Calculated properties

r2SCAN molecular dynamics gives the recoil ejection of SiF from the surface of H-terminated Si₀.₅Ge₀.₅(100)-(2×1), one H per dimer atom, with F replacing H at 0.8 nm⁻² (single trajectory, E_recoil = 8.598 eV, SiF kicked collectively along the outward normal, 2 Si–Si + 1 Si–Ge bonds to the surface, Si depth 1.57 Å below the top atom, cell area 1.22 nm², 0 K) a restoring force on the SiF group at t = 8.8 fs of 3.39 eV/Å, a restoring force on the SiF group at t = 19.3 fs of 4.47 eV/Å, a restoring force on the SiF group at t = 29.8 fs of 2.64 eV/Å, a restoring force on the SiF group at t = 44.8 fs of 1.17 eV/Å, a restoring force on the SiF group at t = 59.8 fs of 1.11 eV/Å and a restoring force on the SiF group at t = 77.8 fs of 0.95 eV/Å.
r2SCAN molecular dynamics predicts that the recoil ejection of SiF from the surface of chlorine-terminated silicon (111) surface (one Cl per topmost atom) after replacing 2.6 chlorine atoms per square nanometer with fluorine (1.15 nm² cell, 0 K, one simulation of a 7.731 eV kick along the outward normal to the whole SiF unit, which is anchored by 3 Si-Si bonds and whose Si sits 2.06 Å below the top atom) has a restoring force on the SiF group at t = 109.73 fs of 0.41 eV/Å and a restoring force on the SiF group at t = 135.88 fs of 0.21 eV/Å.